DFT results

[HSE06-D3(BJ)//r2SCAN+rVV10] amorphous Si₃N₄ film surface with NH₂ and NH site densities of 4.3 and 4.3 nm⁻², respectively, reaction N-H* + MoCl5 → N-MoCl4* + HCl at a full inhibitor layer of benzenethiol (bound by PhSH + NH2* → C6H5S* + NH3; 3.4 per nm²), 1.16 nm² cell (remark: not checked against measurements; its edge-sharing tetrahedra may be unusually reactive; one patch of a glass that a learned potential made; the slab has a lower form): transition-state energy (relative to the separated reactants) = 1.94 eV, activation barrier (from the adsorbed state) = 2.57 eV, shift of the transition-state energy by the inhibitor (inhibited less uninhibited surface, each at its best site) = 3.21 eV, reaction energy (from the separated reactants to the adsorbed products) = 1.57 eV, reaction energy (from the separated reactants to the separated products) = 1.12 eV
[ωB97M-V//r2SCAN+rVV10] a-Al₂O₃ with an OH site density of 7.2 sites/nm², reaction Mo(CO)6 → Mo(CO)5* + CO at a full inhibitor layer of 1,2,4-triazole (bound by triazole + OH* → C2H2N3* + H2O; 2.7 per nm²), 1.11 nm² cell (remark: not checked against measurements; one patch of a glass that a learned potential made; the slab has a lower form): transition-state energy (relative to the separated reactants) = 0.73 eV, activation barrier (from the adsorbed state) = 1.60 eV, reaction energy (from the separated reactants to the adsorbed products) = 0.11 eV, reaction energy (from the separated reactants to the separated products) = 0.42 eV
[r2SCAN+rVV10] methylated amorphous SiO2 (a model of SiOCH), with 2.8 Si-CH3 and 1.4 OH per nm², reaction O-H* + Ru(C6H6)(chd) → O-Ru(C6H6)(chd·H)* (Ru(C6H6)(chd) = (benzene)(1,3-cyclohexadiene)ruthenium) at a full inhibitor layer of bis(dimethylamino)dimethylsilane (bound by SiMe2(NMe2)2 + H* → SiC4H12N* + C2H7N; 0.7 per nm²), 1.45 nm² cell (remark: not checked against measurements; a spectator ligand has slipped on or left its metal; one patch of a glass that a learned potential made; the slab may have a lower form): transition-state energy (relative to the separated reactants) = 1.50 eV, activation barrier (from the adsorbed state) = 2.17 eV, shift of the transition-state energy by the inhibitor (inhibited less uninhibited surface, each at its best site) = 1.31 eV
[rev-vdW-DF2//r2SCAN+rVV10] clean W(110) surface, reaction [CH3S]* + Mo(CO)6 → [CH3S]Mo(CO)5* + CO at a full inhibitor layer of methanethiol (bound by MeSH → CH3S* + ½ H2; 8.1 per nm²), 1.48 nm² cell (remark: not checked against measurements; a higher saddle may lie on the way; from a constrained structure, not a true saddle): transition-state energy (relative to the separated reactants) = 2.78 eV, activation barrier (from the adsorbed state) = 3.12 eV
[optB88-vdW//r2SCAN+rVV10] bare TiN(100), reaction RuO4 → RuO3* + O* at a full inhibitor layer of isopropanol (bound by iPrOH → C3H7O* + ½ H2; 5.0 per nm²), less one molecule per cell,, 1.78 nm² cell (remark: not checked against measurements; from a constrained structure, not a true saddle; its electronic state is in doubt): transition-state energy (relative to the separated reactants) = -7.16 eV, shift of the transition-state energy by the inhibitor (inhibited less uninhibited surface, each at its best site) = -1.09 eV
[r2SCAN+rVV10] clean Ru(0001) surface, reaction Hf(OtBu)4 → C16H35HfO4* + H* (by C-H scission; Hf(OtBu)4 = tetrakis(tert-butoxo)hafnium) at a full inhibitor layer of acetylacetone (enol) (bound by Hacac → C5H7O2* + ½ H2; 2.5 per nm²), 1.57 nm² cell (remark: not checked against measurements; the inhibitors move aside, over an unknown barrier): transition-state energy (relative to the separated reactants) = 0.83 eV, activation barrier (from the adsorbed state) = 2.04 eV, shift of the transition-state energy by the inhibitor (inhibited less uninhibited surface, each at its best site) = 3.15 eV, reaction energy (from the separated reactants to the adsorbed products) = 0.52 eV
[ωB97M-V//r2SCAN+rVV10] amorphous HfO2 with 6.7 OH per nm², reaction O-H* + HfCp(NMe2)3 → O-Hf(C5H5)(NMe2)2* + HNMe2 (HfCp(NMe2)3 = (cyclopentadienyl)tris(dimethylamido)hafnium) at a full inhibitor layer of methanethiol (bound by MeSH + OH* → CH3S* + H2O; 3.3 per nm²), 1.19 nm² cell (remark: not checked against measurements; a spectator ligand has slipped on or left its metal; one patch of a glass that a learned potential made; the top may be a constrained point on the way into the layer): transition-state energy (relative to the separated reactants) = 0.76 eV, activation barrier (from the adsorbed state) = 1.93 eV, shift of the transition-state energy by the inhibitor (inhibited less uninhibited surface, each at its best site) = 2.57 eV
[optB88-vdW//r2SCAN+rVV10] clean Cu(111) surface, reaction Hf(NMe2)4 → C8H23HfN4* + H* (by C-H scission; Hf(NMe2)4 = tetrakis(dimethylamido)hafnium) at a full inhibitor layer of hexafluoroacetylacetone (enol) (bound by Hhfac → C5HO2F6* + ½ H2; 2.7 per nm²), 1.48 nm² cell (remark: not checked against measurements; the inhibitors move aside, over an unknown barrier): transition-state energy (relative to the separated reactants) = 0.11 eV, activation barrier (from the adsorbed state) = 0.93 eV, reaction energy (from the separated reactants to the adsorbed products) = -0.41 eV
[rev-vdW-DF2//r2SCAN+rVV10] hydroxylated monoclinic ZrO2(-111), with 4.5 bridging OH per nm², reaction O-H* + HfCl4 → O-HfCl3* + HCl at a full inhibitor layer of acetylacetone (enol) (bound by Hacac + OH* → C5H7O2* + H2O; 3.0 per nm²), 1.33 nm² cell (remark: not checked against measurements; from a constrained structure, not a true saddle): transition-state energy (relative to the separated reactants) = 0.49 eV, activation barrier (from the adsorbed state) = 0.81 eV, shift of the transition-state energy by the inhibitor (inhibited less uninhibited surface, each at its best site) = 2.45 eV
[optB88-vdW//r2SCAN+rVV10] bare C54-TiSi2(001), reaction Ru(chd)(CO)3 → Ru(CO)3* + chd* (with further changes of bonds; Ru(chd)(CO)3 = tricarbonyl(1,3-cyclohexadiene)ruthenium), 1.57 nm² cell (remark: r2SCAN+rVV10 missed its lab check on barriers; a lower path may exist; other bonds change too; the slab has a lower form): transition-state energy (relative to the separated reactants) = -2.30 eV